| compound | symmetry | case | method | remark | result |
|---|---|---|---|---|---|
| ZrTi2S6 | #164 | point defect v_S (q = 0) (site 1 of 3), 36 atoms per supercell | r²SCAN+D3(BJ) | - | mean outward shift of the defect site's first shell of neighbours 0.035 Å; largest shift of a host atom 0.035 Å |
| L12 Fe3Ge (111) | - | 10.5 Å slab | MACE-MPA-0 (machine-learned potential) | - | surface energy 1.62 J/m2 |
| rhombohedral TiCdO3 (10-11) | - | 4.3 Å slab | DFT (r2SCAN) | doubtful: it includes the strain energy of another functional's geometry | surface energy 1.13 J/m2 |
| ZrHf2CN2 (110) | #107 | 9.1 Å slab | DFT (PBEsol) | - | mean distance to the nearest neighbour 2.184 Å; distance between the film's outermost nuclei 6.960 Å; shortest distance between two atoms 2.078 Å |